Calculated properties

Formula; Symmetry; Case; Functional; Remark; Result
hydroxylated α-Al2O3(0001), with 15.3 bridging OH per nm²; -; "band of the O-H stretch of hydrogen-bonded OH bonded to two Al (the lower in wavenumber of 2 such; one mode per cell) at the reacting site before the step O-H* + O-HfCl3* → (O)2HfCl2* + HCl (earlier: HfCl4 binds at O-H and loses Cl as HCl), 1.4 nm² cell"; r²SCAN+rVV10; not checked against measurements; IR band intensity per simulation cell (electric field along the surface normal) 7.8 km/mol
Pt at the coincidence interface of Ru(0001) with bcc Ta(110); -; one solute atom per 0.76 nm², matched at 6:5 surface cells, rotated by 19.5°, Ta strained by 0.2% and -1.8%; RPBE; "not checked against measurements; an idealized interface, with no sites tried inside the Ta"; solute segregation energy to the lowest-energy site from a substitutional site in bulk Ru (negative if bound) -0.46 eV
Ti(CH3)Cl3(g) + 4 SiH2Cl2(g) -> TiSi2(s) + 2 SiCl2(g) + CH4(g) + 7 HCl(g); -; -; ωB97M-V with measured sublimation enthalpies and rev-vdW-DF2's formation energy of the solid; this method missed its lab check; enthalpy change of the reaction at 298 K 6.21 eV
diamond cubic silicon; -; (Au_Si–S_Si) defect complex, charge +1, spin 1, about C3v symmetry, nucleus: Si with 4 Si at 2.33 to 2.36 Å, 3.81 Å from the atom with the most spin, mean of 3 alike; r²SCAN on HSE06 geometries; "the ground state is unsure; the isotropic part lacks core polarization"; "isotropic part of the ²⁹Si hyperfine tensor 2.50 MHz; anisotropic part b of the silicon-29 hyperfine interaction (where A∥ = a + 2b) -0.44 MHz"
clean (0001) surface of ruthenium; -; band of the torsion of CH3 bonded to three Ru (one mode per cell) at the reacting site before the step Me* → CH2* + H* (earlier: Me is adsorbed alone), cell area 1.0 nm²; r²SCAN+rVV10; not checked against measurements; IR band intensity per simulation cell (electric field along the surface normal) 0.0 km/mol
a free-standing (110) film of 6 cation layers cut from rutile (P42/mnm) GeO2; -; 2×1 cell, bare, doped with 2 N for O and 1 O vacancy per 36 Å² cell, dopants in the middle layers; r²SCAN on r²SCAN+rVV10 geometries; not checked against measurements; "N dopant formation energy with NH3 as the source and H2O as the sink 2.562 eV per N; unsigned change in vacuum-level step relative to the undoped film 0.01 eV"
zinc-blende CdTe; F-43m; vacancy of Cd next to a vacancy of Te, charge +2, atom: Te with 1 Te at 2.81 Å and 2 Cd at 2.86 to 2.91 Å, 2.2 Å from the defect; HSE06 ΔSCF on r²SCAN geometries; such values missed their lab check, which had only other elements; Te 3d XPS chemical shift relative to the defect-free host 0.95 eV
GaN(0001), with three Cl for every four top Ga atoms; -; etch step *GaCl + *N + HF(g) + HF(g) → *GaCl-F + *N-H + HF(g), where F is shared with Ga and Ga (HF splitting its H-F bond over GaCl and N, with a second HF as the proton's relay), at a site where one N atom starts bonded to Ga at 1.93, Ga at 1.94, Ga at 1.95, Ga at 1.98 Å, 1.05 nm² cell; rev-vdW-DF2//r²SCAN+rVV10; "not checked against measurements; other bonds change too; the polar slab has an unscreened field; the product isn't quite the equation's"; "net reaction energy including product desorption, relative to the separated reactants 0.79 eV; reaction energy from the separated reactants to the adsorbed products, before desorption 0.71 eV"
clean Ge(100)-p(2×2) with buckled dimers; -; "C atom (in C6H18N3Ti; bonded to 3 H and N; one of 6 alike) of the adsorbed product of the step Ti(NMe2)4 → Ti(NMe2)3* + NMe2*, adsorbed at an areal density of 0.78/nm²"; PBEsol ΔSCF on r²SCAN+rVV10 geometries; "not checked against measurements; the product may have lower forms"; ΔBE(C 1s) referenced to C with 3 H neighbors and one N neighbor in gaseous Ti(NMe2)4, 8-atom average -0.27 eV
hydroxylated wurtzite ZnO(10-10), with 3.0 terminal OH, 3.0 bridging OH and 3.0 H2O per nm² of surface; -; "Si atom (in Cl5Si2; bonded to 2 Cl and Si, and to O of the surface) of the adsorbed product of the step O-H* + Si2Cl6 → O-Si(SiCl3)Cl2* + HCl (SiCl3 = trichlorosilyl), adsorbed at an areal density of 0.75/nm²"; HSE06 ΔSCF on r²SCAN+rVV10 geometries; "its lab check passed, but had no case like this; the product may have lower forms"; Si 2p3/2 core-level binding energy (CLBE, from the surface's pre-adsorption vacuum level, aligned to one measured peak) 107.20 eV
wz-ZnO with a cation-site Mn concentration of 16.7%; -; stress-free, Zn40Mn8O48 SQS supercell, one configuration; r²SCAN+rVV10; -; density 5.540 g/cm3
atomic H adsorbed on Si-terminated PtSi(011) (axes b < a < c) precovered with 17.7 Pt per nm²; -; 1.58 nm² cell; rev-vdW-DF2; this method missed its lab check on clean surfaces; "ΔE_f (vs. H2(g)) -0.40 eV; ΔE_ads relative to the clean surface (positive = weaker adsorption) 0.24 eV"
HCHO(ads) on Cl-precovered Mo(110) with an Cl areal density of 8.9 × 10^14 cm⁻²; -; surface cell area 1.12 nm²; rev-vdW-DF2; the layer rearranges into a higher form than its reference, and a lower one may exist; "net Bader charge of the adsorbate -0.81 e; ΔΦ (after minus before adsorption) -0.13 eV; highest harmonic wavenumber of the adsorbate 3085 1/cm"
niobium monocarbide (NbC); Fm-3m, #225; interstitial Sn (Sn_i) diffusion; r2SCAN; -; "QTAIM (Bader) net atomic charge of Sn at the saddle point 1.11 e; m_Sn at the TS 0 μ_B; defect relaxation volume in the saddle-point configuration 31.0 Å^3; d_min(Sn-C) at the TS 1.99 Å; d_min(Sn-Nb) at the TS 2.34 Å"
Ni2Al3; P-3m1, #164; vacancy-mediated migration of vanadium, on the Al sublattice, in a pair with one Al vacancy; PBEsol on r²SCAN geometries; "not checked against measurements; an upper bound; activation energies built on it missed their lab check"; "barrier to migration parallel to the (001) plane 0.80 eV; upper bound on the barrier to 3D long-range migration, E_m 0.99 eV; E_saddle,max (solute hops) − E_min (solute–vacancy pair) 0.80 eV"
gas-phase dissociation LaCl3(py)⁻ → LaCl3⁻ + pyridine; -; py: pyridine; ωB97M-V//ωB97X-D3(BJ); not checked against measurements; ΔE_diss(0 K) 1.46 eV
α-cristobalite SiO2(101) with 4.9 single silanols per nm²; -; reaction O-H* + ZrBr4 → O-ZrBr3* + HBr (first ligand exchange), 1.63 nm² cell; r²SCAN+rVV10; -; "calculated thin-slab band gap including surface states before the reaction 6.71 eV; calculated thin-slab band gap with surface states for the product surface after any gaseous product has desorbed 4.03 eV"
monoclinic zirconium dioxide; -; W_Zr defect, charge 0, spin 1, about C1 symmetry, nucleus: W with 7 O at 2.02 to 2.20 Å, part of the defect and with the most spin; HSE06; -; "spin density integrated over the atom's Voronoi cell 1.510 electrons; N_s↑ − N_s↓ in the atom's PAW sphere 0.071 electrons; p-projected spin magnetization within the atom's PAW sphere 0.006 electrons; d contribution to the site's PAW-sphere spin magnetisation 1.433 electrons; f-orbital spin population in the atom's PAW sphere 0.001 electrons"
rs-MgO (16-f.u. supercell, 1 Mg replaced with Zn); -; stress-free, space group Im-3m, pseudocubic axes a ≤ b ≤ c; PBEsol; not checked against measurements; "lattice parameter along the a axis 4.214 Å; lattice parameter b 4.214 Å; lattice constant c 4.214 Å; V/Z 18.71 Å^3"
Ga-Zn-O in the amorphous phase (Ga:Zn at. ratio 2:1); -; O atom (bonded to 2 Ga and 1 Zn at 1.85 to 1.98 Å), quenched sample no. 6, free of defects; HSE06 on r²SCAN geometries; "such values missed their lab check; a learned potential made the glass; the sign means little, as η is near 1"; nuclear quadrupole coupling constant C_Q of ¹⁷O -5.48 MHz
gas-phase reaction Co(Me-amd)3 + H2O → Co(OH)(Me-amd)2 + HMe-amd; -; Me-amd: N,N'-dimethylacetamidinato; transition-state theory on r²SCAN-D4//PBE0-D3(BJ); "not checked against measurements; the saddle lies below the separated products; the program warned about an electronic state; the products need a change of spin; the barrier from the reactants' complex may be much higher"; "log10(k_obs/s⁻¹) under pseudo-first-order conditions, 100 Pa co-reactant, 200 °C -1.9; log10(k_obs/s⁻¹) under pseudo-first-order conditions, 100 Pa co-reactant, 300 °C -1.0; log10(k_obs/s⁻¹) under pseudo-first-order conditions, 100 Pa co-reactant, 400 °C -0.4"
transition state of the gas-phase oxidative addition Ru(cymene) + H2S → RuH(cymene)(SH); -; "singlet path; cymene: p-cymene"; ωB97X-D3(BJ); spin-contaminated; "r_S–H (breaking bond) 1.38 Å; order of the breaking sulfur-hydrogen bond from Mayer analysis 0.86; bond-forming Ru···S distance 2.40 Å; Mayer bond order of the developing ruthenium–sulfur bond 0.57; bond-forming Ru···H distance 2.23 Å; Mayer bond order of the developing ruthenium–hydrogen bond 0.12"
gas-phase protolysis Ni(Me-amd)2 + HCOOH → Ni(Me-amd)(HCOO) + HMe-amd; -; HMe-amd: N,N'-dimethylacetamidine, Me-amd: N,N'-dimethylacetamidinate; r²SCAN-D4//ωB97X-D3(BJ); "the same calculation in ωB97M-V missed its lab check on activation energies; the saddle lies below the separated products; spin-contaminated"; enthalpy of activation at 298 K (singlet pathway, from separated reactants) -36.1 kJ/mol
gas-phase protolysis MoCp2Cl2 + HI → MoCpCl2I + CpH; -; -; PW6B95-D3(BJ)//ωB97X-D3(BJ); the same calculation in ωB97M-V missed its lab check on transition metals' reaction enthalpies; enthalpy of reaction at 298 K 43.0 kJ/mol